First-principles data

PET-OMat-S (machine-learned potential) run on CoNiGeSi in Pmm2 (remark: doubtful: it relaxed to a cell whose proportions differ from the given one's by over 8%) finished: V/N = 12 Å^3/atom